Simulation summary

HSE gives monoclinic ZrPdSi₃ (P2/m) a ΔHf of -0.6 eV atom⁻¹.
WC predicts that tetragonal Ta₃Au₅ (P4/mmm) has a DOS near EF (about ±0.2 eV) of 0.751 states/eV per atom.
mBJ predicts that tetragonal KLaZrSnO₆ (I-4) has a calculated energy gap of 4.1 eV.
MACE-MPA-0 (machine-learned potential) predicts that tetragonal V₅Se₄ (I4/m) has a ΔHf of -0.6 eV atom⁻¹.
GGA-PBEsol predicts that MgTlO6Cl (P312) has a DOS near EF (about ±0.2 eV) of 0.512 states/eV per atom, a shear modulus (VRH average) of 32.98 GPa, a Hill Young's modulus EH of 90.29 GPa, a stiffness matrix element C11 of 215.7 GPa, a stiffness matrix element C12 of 109.0 GPa and a stiffness matrix element C13 of 56.92 GPa.
HSE predicts that ZrRuFeSn (P42/mmc) (remark: doubtful: it includes the strain energy of another functional's geometry) has a configurational energy (F-43m ordering taken as zero) of 23.57 meV atom⁻¹.
r²SCAN gives LiAgF2 (Pmma) a mean atomic volume of 13 Å3/atom.
HSE gives BaLa2O4 (Cmcm) (+0.75% uniaxial strain along [100]) a calculated energy gap of 3.9 eV.